Simulation summary

We ran r2SCAN meta-GGA on Ga5PAs4 (space group I-4m2) (remark: without LO-TO splitting) and found that its top optical phonon is 357 cm⁻¹.
We ran GGA-PBEsol on tetragonal LaCaSe$_{2}$ (space group P4/mmm) and found that its bulk modulus is 65 GPa.
When cubic Ge$_{5}$SiN$_{8}$ (space group F$\bar{4}$3m) is calculated with r2SCAN meta-GGA, the volume is 9.6 Å³ per atom.
When rhombohedral Ge$_{3}$TeSe$_{8}$ (space group R$\bar{3}$m) (on the lattice of Sn3TeSe8) is calculated with HSE12, the theoretical band gap is 0.00 eV.
When MoFe4 (space group Fmmm) is calculated with r2SCAN+rVV10, the net moment is 1.85 μB per atom.
We ran HSE06 hybrid DFT on 15R-SiC (at 15 GPa) and found that its theoretical band gap is 2.87 eV. Experimentally, SiC (15R, R3m) at ambient pressure has a band gap of 3.0 eV (indirect).
When rhombohedral Bi$_{2}$S$_{2}$Se (space group R$\bar{3}$m) (-0.8% uniaxial strain along [1-100]) is calculated with rVV10, the theoretical smallest direct gap is 0.548 eV.
When tetragonal RhIrMnW (space group I$\bar{4}$m2) is calculated with r2SCAN meta-GGA (remark: not the ground state), the volume is 14.3 Å³ per atom.
When MgHg4S5 (space group I-4m2) is calculated with MS-B86bl (remark: doubtful: it includes the strain energy of another functional's geometry), the energy of formation is -0.34 eV per atom.
We ran PET-MAD-S 1.6 (machine-learned potential) on tetragonal Al$_{2}$Ag$_{2}$La (space group I4/mmm) (+1.5% biaxial strain in the (110) plane) (remark: doubtful: it relaxed to a cell whose proportions differ from the given one's by over 8%) and found that its energy relative to the unstrained cell is 3.067 meV/atom and its mean in-plane stress, positive in tension is 1.606 GPa.
We ran r2SCAN meta-GGA on CdZn3SeTe3 (space group R3m) (at 2 GPa) and found that its lowest optical phonon at the zone centre (negative if imaginary) is 28.86 cm⁻¹, its mean electronic relative permittivity is 7.450 and its long-wavelength refractive index (mean over directions) is 2.729.
We ran PBEsol+SOC on K2CuIrH6 (space group P-3m1) (+1% biaxial strain in the (0001) plane) and found that its energy relative to the unstrained cell is 0.446 meV/atom and its mean in-plane stress, positive in tension is 0.513 GPa.
We ran HSE06 hybrid DFT on ZrTi2AgN (space group P4/mmm) and found that its elastic constant C33 is 362.0 GPa, its elastic constant C44 is 81.19 GPa, its Poisson's ratio (Hill average) is 0.263, its longitudinal speed of sound in a polycrystal is 6.717 km/s, its transverse speed of sound in a polycrystal is 3.807 km/s and its elastic Debye temperature is 508.7 K.
We ran GGA-PBEsol on orthorhombic Rb$_{3}$KCl$_{4}$F$_{4}$ (space group Amm2) (+3.6% shear strain between [001] and [100]) (remark: without LO-TO splitting) and found that its top optical phonon is 427 cm⁻¹.
We ran GGA-PBEsol on monoclinic In$_{2}$AlB$_{2}$As$_{5}$ (space group Cm) and found that its energy of formation is 0.01 eV per atom.
We ran M11 on monoclinic Al$_{3}$GaAs$_{2}$PSb (space group Pm) (-1% biaxial strain in the (001) plane) and found that its theoretical band gap is 4.99 eV.
When Hf2PtSe3STe2 (space group Cm) (+3% biaxial strain in the (001) plane) is calculated with rVV10, the volume is 26.8 Å³ per atom.
When LiCuIn2TeSe3 (space group Cm) is calculated with PET-OMat-S (machine-learned potential), the energy of formation is -0.60 eV per atom.
We ran HSE06 hybrid DFT on Sc6SnSi2Te3 (space group C2/m) and found that its volume is 23.9 Å³ per atom.
When rhombohedral Na$_{2}$KAs (space group R3m) is calculated with WC, the energy of formation is -0.41 eV per atom.
We ran SCAN on hexagonal RuScSi (remark: doubtful: it includes the strain energy of another functional's geometry) and found that its energy of formation is -0.97 eV per atom.
When monoclinic Au$_{2}$N$_{2}$C$_{2}$SO (space group Pm) is calculated with DFT-LDA (remark: doubtful: it relaxed to a cell whose proportions differ from the given one's by over 8%), the mean electron mass is 1.20 electron masses.
When ZrSHCl (space group R3m) (+2.4% uniaxial strain along [1-100]) is calculated with PET-OMat-S+D3(BJ) (machine-learned potential), the energy relative to the unstrained cell is 4.432 meV/atom and the uniaxial stress, positive in tension is 3.544 GPa.
When rhombohedral AlCuCaBa (space group R3m) (on the lattice of BaCaCuGa) is calculated with GGA-PBEsol, the resistivity at 300 K is 70.8 μΩ cm.